Q: What does PBEsol give for Co_Pd in rhombohedral AgPd2Y4 (space group R-3m) (1 out of 8)?
A: The electronic density of states near the Fermi level (within about 0.4 eV) is 0.851 states/eV per atom.